Calculated properties

amorphous Al2O3 with 7.2 OH per nm², carrying the product of O-H* + Ru(EtCp)2 → O-Ru(EtCp)* + EtCpH, reaction Ru(EtCp)* + H2 → RuH(EtCp)* + H* (with that H on an atom that held the fragment), 1.11 nm² cell, gas at 10 Pa / transition-state theory on HSE06-D3(BJ)//r2SCAN+rVV10 (remark: not checked against measurements; one patch of a glass that a learned potential made; the adsorbed molecule has a nearly broken bond; the slab has a lower form) / Arrhenius activation energy of the reaction from the adsorbed state (250 °C) 0.84 eV / log10 of the rate constant of the reaction from the adsorbed state in s⁻¹ (250 °C) 5.0 / log10 of the forward rate per site in s⁻¹, ignoring the reverse reaction (250 °C) -4.6
adsorbate-free monoclinic ZrO<sub>2</sub>(-111) surface, ordered monolayer of the alcohol C12H26O (R-OH → RO* + H*, R = dodecyl, H* on a surface anion), 2.25 molecules/nm², 1 per cell / optB88-vdW on rev-vdW-DF2 geometries (remark: not checked against measurements) / reaction energy per molecule (from the uncoated surface and the gas, negative if favourable) -2.78 eV
hexafluorobutadiene adsorbed on amorphous HfO2 with 6.7 OH per nm², non-dissociative adsorption, θ = 0.84 nm⁻² / r2SCAN+rVV10 (remark: one small patch, and a learned potential made the glass) / shortest bond from adsorbate F to surface Hf 2.86 Å / shortest hydrogen bond (O-H···F, from the surface's H to the acceptor) 1.98 Å
surface reaction NH<sub>3</sub>_ads → NH<sub>2</sub>_ads + H_ads on Mo(110) with 1.7 × 10¹⁴ cm⁻² of preadsorbed C<sub>6</sub>H<sub>6</sub>, surface cell area 1.75 nm² / harmonic transition-state theory on r2SCAN+rVV10//rev-vdW-DF2 (remark: the same calculation in rev-vdW-DF2 missed its lab check on clean surfaces' barriers) / log10 of the forward rate constant in s⁻¹ (200 °C) 7.0 / log10 of the forward rate constant in s⁻¹ (300 °C) 7.9 / log10 of the forward rate constant in s⁻¹ (400 °C) 8.6 / log10 of the backward rate constant in s⁻¹ (300 °C, per site at unit coverages) -2.2
isolated neutral Ne–Br atom pair, lowest state found, referenced to the free atoms / scalar-relativistic r2SCAN (remark: not checked against measurements) / interaction energy (2.8 Å apart) 0.018 eV
pseudomorphic Re on Au(100), 3 monolayers / r2SCAN+rVV10 / work function 4.90 eV / shortest distance from the first layer to substrate Au 2.85 Å / Bader charge per atom of the first layer 0.27 e / magnitude of the top layer's Hirshfeld spin moment per atom 0.00 μB / top layer's d-band centre relative to the Fermi level -0.76 eV
amorphous phase of InGaZnO<sub>4</sub>, one H2 molecule, lowest-energy site in one cell, centered 2.14 Å from the nearest atom of the pristine glass, shortest contact H–O 1.84 Å / PBE0-D3(BJ) on r2SCAN+rVV10 geometries (remark: not checked against measurements; a learned potential made the glass; for the intact gas, which may also react with the glass; the energy may include a settling of the glass) / solution energy (from the free gas, negative if bound) 0.34 eV
α-quartz SiO<sub>2</sub>(0001) with a silanol number of 9.7 OH/nm² (all geminal), etch step (*O)Si(OH)3 + H2O(g) → *OH + Si(OH)4(g) (H2O breaking the last Si-O back bond; once the site has reacted with 1 H2O), 1.44 nm² surface cell / HSE06-D3(BJ)//r2SCAN+rVV10 with a CCSD(T) cluster correction (remark: r2SCAN+rVV10 missed its lab check on barriers; a better way to the gas may need less; a higher saddle may lie on the way) / overall barrier (largest rise from any state to a later one, desorption included) 1.76 eV